{"compound": "the aqueous conversion of [Ca(C4H4O6)(OH)(H2O)5]⁻ (pentagonal bipyramidal, singlet, ligand bound by 1 carboxyl O, protonated at alcohol O ×2) to [Ca(C4H4O6)(OH)(H2O)4]⁻ (capped trigonal prismatic, singlet, ligand bound by 2 carboxyl O, protonated at alcohol O ×2)", "system": "balanced by liquid water; ligand, in any protonation state: L-tartrate", "method": "ωB97M-V/SMD//B3LYP-D4 with 12 explicit outer waters and a learned potential's vibrations", "remark": "not checked against measurements; unsure by about 10 kJ/mol", "standard free energy change ΔG° at 25 °C [kJ mol⁻¹]": 23.0}
{"compound": "underdense amorphous InGaZnO4 of density 5.24 g/cm³", "system": "interstitial H (charge 0; as H on metal; nearest metals Zn at 1.8 Å, In at 2.4 Å, Zn at 2.6 Å, In at 2.7 Å and Zn at 2.8 Å)", "method": "HSE", "remark": "not checked against measurements; a learned potential made the glass; the structure isn't a minimum in HSE06", "formation energy of this charge state above the mean of its two neighbours, positive if never stable, hydride only at -1 [eV]": 2.02}